Formula & Symmetry & Case & Theory & Calculated max. energy gap near EF [eV] & Calculated energy gap between occupied and unoccupied states [eV] \\
\hline
ordered InTe0.5Se0.5 & #1 & sulfur replacing selenium (site 3 of 4), sublattice concentration 1/8 & PBE0@PBE & 1.549 & 1.549 \\